DFT results

Compound & Space group & System & Functional & Remark & DOS near E_F (about ±0.4 eV) [states/eV per atom] \\
\hline
niobium ruthenium boride Nb7Ru6B8 & P6/m & gallium substitutional on boron (GaB) (6-fold site), 1 in 16 & HSE06 & - & 0.301 \\
La3InO3 & C2/m & neutral La vacancy (site 1 of 3), 28-atom cell & BEEF-vdW & doubtful & 0.403 \\
barium strontium germanide Ba2SrGe6 & Immm & - & PBEsol & - & 0.341 \\
Ta2TiSi3C6 & P3m1 & - & LDA & - & 0.315 \\